First-principles data

optB88-vdW gives ordered SnS0.25Se0.75 (Pm, monoclinic) (at 6 gigapascals) a volume per atom of 25.0 Å3/atom.
EAM (force field) gives WRe7 (Pmmm) (+3% uniaxial strain along [100]) a volume per atom of 15.1 Å3/atom.
PBE gives elemental iron (Fm-3m, cubic) (ferromagnetic configuration) (remark: doubtful) a largest local magnetic moment (spin contribution) of 1.105 Bohr magnetons. As measured, Fe (γ, Fm-3m) has an ordered moment of 0.7 μB (for Fe, neutron diffraction).
HSE06@PBE predicts that CuAu-ordered Ga0.5Al0.5N has a computed energy band gap of 3.95 eV.